| Crystal | Symmetry | System | Functional | Remark | Result | lab value |
|---|---|---|---|---|---|---|
| TiCrAs | P-62m | - | hybrid DFT (HSE06) | - | computed Eg 0.00 eV | - |
| SrAgZn₂In | Imm2 | (010) face, 8.7 Å thick film | DFT (r2SCAN) | - | mean nearest-neighbour distance 2.743 Å; slab thickness between the outermost nuclei 6.670 Å; minimum nearest-neighbour distance 2.534 Å | - |
| CoTeO3 | Pnma | - | rev-vdW-DF2 | not the ground state | net magnetic moment μ 0.60 μB/atom | - |
| SrAgSi | I4̄m2 | - | DFT (r2SCAN) | - | a-axis length 4.458 Å; c lattice constant 15.17 Å | - |
| Cs₂GeBr₆ | Fm3̄m | (111) face, 12.3 Å thick film | HISS+SOC | - | computed direct band gap 2.661 eV | - |
| Fe₅CoGe₆ | P2/m | Sn_Ge (next to 2 Co and 4 Fe), sublattice concentration 1/12 | DFT-PBEsol | - | average DOS within approximately ±0.4 eV of the Fermi level 0.793 states/eV per atom; spin polarization near EF -48.15 %; total spin moment ms of the cell 12.28 μB; maximum atom-resolved spin moment 1.491 μB | - |
| BeZn₃SeTe₃ | Cm | (010) face, 10.3 Å thick film | vdW-DF3-opt1 | doubtful: it includes the strain energy of another functional's geometry | surface energy per unit area 0.38 J/m² | - |
| Sr₂NbN₃ | C2/c | Ta_Nb, sublattice concentration 1/4 | DFT-PBEsol | - | computed largest gap near EF 2.312 eV; computed energy separation between the highest filled and lowest empty states 2.312 eV | - |
| Cs₂AgPbBr₆ | I4/m | - | hybrid DFT (HSE06) | - | average DOS within approximately ±0.4 eV of the Fermi level 0.132 states/eV per atom | - |
| MnPd₄Cu₄ | - | thin (110)-oriented layer, ~11 Å thick, indexed on the ordered crystal's axes, outermost Cu replaced by Ag | DFT (r2SCAN) | - | work function Φ 4.73 eV | - |
| Sn₄Ge₄SSe₇ | Pm | V_Sn[0] (site 2 of 3), supercell size: 32 atoms | rVV10 | doubtful | computed largest gap near EF 0.230 eV | - |
| Co₅NiCu₄ | P3m1 | Ir_Co (site 1 of 5), dopant: Ir, 20% | DFT (r2SCAN) | - | average DOS within approximately ±0.4 eV of the Fermi level 0.728 states/eV per atom; spin polarization near EF -46.38 %; total spin moment ms of the cell 8.102 μB; maximum atom-resolved spin moment 1.961 μB | - |
| Zr3Al2O | P4132 | (001) surface, 3.7 Å film | DFT-PBEsol | - | surface energy per unit area 2.10 J/m² | - |
| ThSi2-type YSi2 | I41/amd | Sb substituting for Si, 1 in 36 | DFT-PBEsol | doubtful | substitution energy 1.21 eV | - |
| rutile (TiO₂) | - | (110) face, 9.8 Å thick film | DFT-PBEsol | - | computed direct band gap 1.432 eV | bulk TiO2 (rutile, P42/mnm): smallest direct gap = 3.2 eV |
| ZrTiSn2Se8 | P2 | - | MS1 | doubtful: it includes the strain energy of another functional's geometry | mixing enthalpy with respect to P2/m ZrSn₃Se₈ and P2/m ZrTi₃Se₈ 14.06 meV per atom | - |
| Ca₂ScSbO₆ | Fm3̄m | - | revTPSS | - | E_f -2.66 eV per atom | - |
| AgAuSn | F4̄3m | (110) face, 9.0 Å thick film | DFT (r2SCAN) | doubtful | average DOS within approximately ±0.2 eV of the Fermi level 0.276 states/eV per atom | - |
| Sc₃GeN | P4/mbm | (101) face, 5.3 Å thick film | DFT-PBEsol | - | surface energy per unit area 1.77 J/m² | - |
| Ta₂Co | I4/mcm | In_Ta, sublattice concentration 1/16 | DFT (r2SCAN) | - | average DOS within approximately ±0.4 eV of the Fermi level 0.889 states/eV per atom | - |
| AgNCO | Cmcm | Cr_Ag, sublattice concentration 1/8 | r2SCAN+rVV10 | - | a-axis length 3.390 Å; b 10.91 Å; c lattice constant 6.044 Å; average nearest-neighbor distance at the 2-coordinate dopant site 2.161 Å; per-atom volume change ΔV/V0 -3.262 % | - |
| NbCl₃I | C2/m | Se_Cl (2-fold site), sublattice concentration 1/18 | HSE06+D3(BJ) | doubtful | computed largest gap near EF 0.676 eV | - |
| Zr₂N₂O | C2/m | (010) face, 4.3 Å thick film | HSE12s | - | EA 1.89 eV | - |
| NiMn₂O₄ | Imma | V_O[0] (next to 2 Mn and 2 Ni), 28-atom supercell, referenced to the pure elements | DFT (r2SCAN) | - | formation energy E_f 3.81 eV | - |